formula  case  method  remark  result
polar orthorhombic HfO2 (space group 29) with a cation-site Ti fraction of 6.25%  (111) film at +3% biaxial strain, one quasi-random Hf30Ti2O64 cell  r2SCAN+rVV10  -  ECN of Ti 5.5; average bond length of Ti 1.979 Å; ECN of Hf 6.4; average bond length of Hf 2.130 Å; ECN of O 3.2; average bond length of O 2.120 Å
anatase TiO2 with 1 Y for Ti and 1 interstitial Li in 8 formula units  lowest arrangement found, stress-free, space group P1  r2SCAN+rVV10  not checked against measurements; functionals give different space groups  ECoN(Ti) 5.7; maximum displacement d_max of Ti from its ideal site 0.30 Å; maximum displacement d_max of O from its ideal site 0.66 Å; average Li bond length 1.931 Å; shortest Li bond length 1.898 Å; ECoN(Li) 5
perovskite CaTiO3  (001) film at -2% biaxial strain, space group Pm  r2SCAN+rVV10  not checked against measurements  ECoN(Ti) 5.8; maximum displacement d_max of Ti from its ideal site 0.09 Å; maximum displacement d_max of O from its ideal site 0.47 Å
perovskite (SrTiO3)_8 cell with Al occupying 1 and Nb occupying 1 of the Ti positions  lowest arrangement found, stress-free, space group Pm  r2SCAN+rVV10  not checked against measurements  ECoN(Ti) 5.9; maximum displacement d_max of Ti from its ideal site 0.08 Å; average Nb bond length 1.972 Å; shortest Nb bond length 1.963 Å; ECoN(Nb) 6; maximum displacement d_max of Nb from its ideal site 0.01 Å
4-formula-unit SrTiO3 perovskite supercell with 1 Nb substituted for Ti and 1 N for O  lowest arrangement found, stress-free, space group P4  r2SCAN+rVV10  not checked against measurements  ECoN(Ti) 5.7; maximum displacement d_max of Ti from its ideal site 0.15 Å; average Nb bond length 1.985 Å; shortest Nb bond length 1.845 Å; ECoN(Nb) 5.5; maximum displacement d_max of Nb from its ideal site 0.19 Å
TiO2:Al (rutile, 2 Al_Ti + 1 V_O in 8 f.u.)  lowest arrangement found, (100) film at +2% biaxial strain, space group P1  r2SCAN+rVV10  not checked against measurements  ECoN(Ti) 5.3; maximum displacement d_max of Ti from its ideal site 0.44 Å; maximum displacement d_max of O from its ideal site 0.29 Å
perovskite-structured BaTiO3  (001) film at +3% biaxial strain, space group Amm2  r2SCAN+rVV10  not checked against measurements  ECoN(Ti) 4.5; maximum displacement d_max of Ti from its ideal site 0.26 Å; maximum displacement d_max of O from its ideal site 0.07 Å
Hf0.5Zr0.5O2:Ti (6.25 cat%) in the monoclinic P21/c phase  clamped to the polar phase's (001) plane at +1% biaxial strain, in its own lowest orientation, one quasi-random Hf15Zr15Ti2O64 cell  r2SCAN+rVV10  -  ECN of Ti 5.8; average bond length of Ti 2.019 Å; ECN of Hf 6.8; average bond length of Hf 2.135 Å; ECN of Zr 6.7; average bond length of Zr 2.146 Å
TiO2:Al (rutile, 2 Al_Ti + 1 V_O in 8 f.u.)  lowest arrangement found, (101) film strained 50% of the way to the lattice of RuO2, space group P1  r2SCAN+rVV10  not checked against measurements  ECoN(Ti) 5.4; maximum displacement d_max of Ti from its ideal site 0.43 Å; maximum displacement d_max of O from its ideal site 0.28 Å
La-doped anatase TiO2 with 1 La on the Ti sublattice and 1 Li at interstitial sites per 8 f.u.  lowest arrangement found, stress-free, space group P1  r2SCAN+rVV10  not checked against measurements  ECoN(Ti) 5.5; maximum displacement d_max of Ti from its ideal site 0.33 Å; maximum displacement d_max of O from its ideal site 0.82 Å; average Li bond length 1.928 Å; shortest Li bond length 1.890 Å; ECoN(Li) 5
perovskite (BaTiO3)_8 cell with Y occupying 1 and Nb occupying 1 of the Ti positions  lowest arrangement found, stress-free, space group Cm  r2SCAN+rVV10  not checked against measurements  ECoN(Ti) 4.6; maximum displacement d_max of Ti from its ideal site 0.27 Å; average Nb bond length 1.975 Å; shortest Nb bond length 1.916 Å; ECoN(Nb) 5.6; maximum displacement d_max of Nb from its ideal site 0.14 Å
perovskite-structured SrTiO3  (110) film clamped to the lattice of SrNbO3, space group Cc  r2SCAN+rVV10  not checked against measurements  ECoN(Ti) 5.4; maximum displacement d_max of Ti from its ideal site 0.18 Å; maximum displacement d_max of O from its ideal site 0.14 Å